Computed values

AgCuI2 (space group F-43m) | r2SCAN+D4 | minimum energy spacing between the highest and second-highest valence bands near the band edge 0.00 eV | hole effective mass in the lightest direction 0.99 m0 | effective hole mass m_h* along the direction of largest mass 0.99 m0 | vertical energy spacing from the valence band edge to the next band below 0.00 eV | heaviest directional mass among electrons and holes 0.99 m0 | max(m*_DOS,e, m*_DOS,h) 2.69 m0